First-principles data

With hybrid DFT (HSE06), we obtain for orthorhombic Sc3InN4 (Cmmm) a theoretical smallest direct gap of 1.853 eV. With MGGAC, we obtain for rhombohedral Sc3In3GaN7 (R3m) a theoretical smallest direct gap of 1.670 eV.